Crystal; Symmetry; Case; Method; Remark; Result
Al2Ga2Se3S; #156; selenium-site chlorine (ClSe) (site 5 of 6), 1 out of 18; HSE; doubtful; "total spin magnetic moment of the cell 0.500 Bohr magnetons; maximum spin magnetic moment on a single atom 0.023 Bohr magnetons"
NbTaHfTiO8; #2; -; PBEsol+U; -; maximum spin magnetic moment on a single atom 0.726 Bohr magnetons
wurtzite aluminum arsenide; #186; (11-20) facet, 8.1 Å thick film; GGA-PBE; -; "mean NN distance 2.445 angstrom; film thickness (nucleus to nucleus) 6.500 angstrom; smallest interatomic separation 2.424 angstrom"
AgCa; #63; silver-site copper (CuAg), 1 out of 12; r²SCAN; doubtful: it includes the strain energy of another functional's geometry; substitution energy E_sub 0.49 eV